{"compound": "LuAlO3", "space_group": "Pnma", "system": "(001) surface, 10.2 Å film", "method": "r²SCAN", "theoretical energy band gap [eV]": 3.96}
{"compound": "rhombohedral TiCuAl2", "space_group": "R-3m", "system": "(11-20) surface, 4.2 Å film", "method": "r²SCAN", "theoretical energy band gap [eV]": 0.00}
{"compound": "cubic ThIrBi", "space_group": "F-43m", "system": "(110) surface, 12.0 Å film", "method": "mTASK", "theoretical energy band gap [eV]": 0.00}
{"compound": "orthorhombic Al5In3", "space_group": "Amm2", "method": "HSE", "theoretical energy band gap [eV]": 0.00}
{"compound": "orthorhombic V5Au", "space_group": "Cmmm", "system": "(100) surface, 8.7 Å film", "method": "GGA-PBEsol", "theoretical energy band gap [eV]": 0.00}
{"compound": "monoclinic CsLiPbSe2", "space_group": "C2/m", "system": "(110) surface, 8.6 Å film", "method": "HSE", "theoretical energy band gap [eV]": 2.68}
{"compound": "hexagonal YCuIn", "space_group": "P-62m", "system": "(10-10) surface, 12.9 Å film", "method": "HISS", "theoretical energy band gap [eV]": 0.00}
{"compound": "tetragonal Ta4WMn5", "space_group": "P4/mmm", "method": "HSE", "theoretical energy band gap [eV]": 0.00}